Calculated properties

* Zn2(SeO3)Cl2 (P21/c): r2SCAN+rVV10 layer exfoliation energy 14.2 meV/Å^2, exfoliation energy 34 meV/atom, monolayer ionization energy 7.79 eV, E_vac − E_CBM (monolayer) 3.07 eV, layer thickness d (between outermost atomic centres) 5.86 Å
* TaRuSe4 (Pmn21): r2SCAN+rVV10 layer exfoliation energy 22.2 meV/Å^2, exfoliation energy 76 meV/atom, Fermi-level DOS of the isolated layer 0.22 per eV per atom, VB–CB overlap (monolayer) 0.10 eV, monolayer work function 5.36 eV
* C8H12CuN4O6V2 (P21/c): r2SCAN+rVV10 layer exfoliation energy 17.6 meV/Å^2, exfoliation energy 24 meV/atom, monolayer ionization energy 5.31 eV, E_vac − E_CBM (monolayer) 3.49 eV
* NbMoSe5 (P21/m): r2SCAN+rVV10 layer exfoliation energy 23.0 meV/Å^2, exfoliation energy 58 meV/atom, Fermi-level DOS of the isolated layer 0.18 per eV per atom, monolayer work function 4.48 eV, layer thickness d (between outermost atomic centres) 7.69 Å